Task: estimate the HSE06 on r2SCAN geometries result for a Zn atom (bonded to 4 O; 3.81 Å from the defect) at an O vacancy (charge +2; the missing O was bonded to 1 Ga and 3 Zn; nearest metals Zn at 2.3 Å, Zn at 2.5 Å, Zn at 2.6 Å, Ga at 2.8 Å and Zn at 3.2 Å) in amorphous multicomponent oxide with In, Ga and Zn cations in a mole ratio of 1:3:6 (remark: such values missed their lab check; a learned potential made the glass; includes a lasting rearrangement of the glass).
Answer: quadrupole coupling C_Q of ⁶⁷Zn -24.9 MHz